DFT results

Calculations on the reaction O-Sc(C5H5)2* + O3 → O-Sc(C5H5)(C5H5O3)* (oxidant's insertion; following O-H* + ScCp3 → O-Sc(C5H5)2* + CpH; the grafted Sc is bonded to one O and one OH of the surface) on alpha-cristobalite SiO2 (101) surface, single silanol coverage 4.9 /nm² (periodic surface cell, 1.63 nm²) with transition-state theory on r2SCAN+rVV10 (remark: not checked against measurements; one determinant describes ozone poorly) yield a log10(rate/s⁻¹) per free site from the gas at 1 Torr, 300 °C of 4.3, a log10(rate/s⁻¹) per free site from the gas at 1 Torr, 400 °C of 3.8, a base-10 logarithm of the rate constant (s⁻¹) at 100 °C, with the adsorbed state as the initial state of 9.1, a base-10 logarithm of the rate constant (s⁻¹) at 200 °C, with the adsorbed state as the initial state of 9.7, a base-10 logarithm of the rate constant (s⁻¹) at 300 °C, with the adsorbed state as the initial state of 10.1 and a base-10 logarithm of the rate constant (s⁻¹) at 400 °C, with the adsorbed state as the initial state of 10.3.
With transition-state theory on HSE06-D3(BJ)//r2SCAN+rVV10, we obtain for the ligand transfer F* + AlCl2(CH3) → Cl* + AlFCl(CH3), which hands Cl to a top Al atom (originally bonded to 3 O and 3 F) on fluorinated α-Al2O3(0001), θ(F) = 15.3 nm⁻² (1.37 nm^2 surface supercell) (remark: r2SCAN+rVV10 missed its lab check on barriers; a surface atom is also pulled from its site; the products lie above the transition state) a log10(rate/s⁻¹) per free site, from the gas at 1 Torr and 150 °C of -13.1, a log10(rate/s⁻¹) per free site, from the gas at 1 Torr and 250 °C of -10.5, a log10(rate/s⁻¹) per free site, from the gas at 1 Torr and 350 °C of -8.7, a base-10 logarithm of the forward rate constant in s⁻¹ at 150 °C, with the adsorbed state as the initial state of -6.5, a base-10 logarithm of the forward rate constant in s⁻¹ at 250 °C, with the adsorbed state as the initial state of -3.0 and a base-10 logarithm of the forward rate constant in s⁻¹ at 350 °C, with the adsorbed state as the initial state of -0.6.
With transition-state theory on r2SCAN+rVV10, we obtain for the etch step (*N)SiF3 + Cl2(g) → *NCl + SiClF3(g) (Cl2 breaking the last Si-N back bond; once the site has reacted with 2 HF; the site also has a dative bond) on β-Si3N4(0001) surface with 6.0 NH2 groups and 6.0 NH groups per nm² (supercell cross-section 1.50 nm²) (remark: this method missed its lab check on barriers; a higher saddle may lie on the way; a lower path may exist; other bonds change too; the reference surface relaxed to a lower form) a log10(r/s⁻¹) for barrier crossing per vacant site from the gas at 1 Torr and 25 °C of -12.0, a log10(r/s⁻¹) for barrier crossing per vacant site from the gas at 1 Torr and 250 °C of -5.9, a log10(r/s⁻¹) for barrier crossing per vacant site from the gas at 1 Torr and 600 °C of -2.6, a log10 of the forward rate constant (s⁻¹) at 25 °C, starting from the adsorbed reactant of -8.2, a log10 of the forward rate constant (s⁻¹) at 250 °C, starting from the adsorbed reactant of 0.4 and a log10 of the forward rate constant (s⁻¹) at 600 °C, starting from the adsorbed reactant of 4.9.